We ran PW91 on hexagonal ordered ScGa0.5Al0.5O3 (#187) and found that its volume per atom is 11.0 Å³/atom.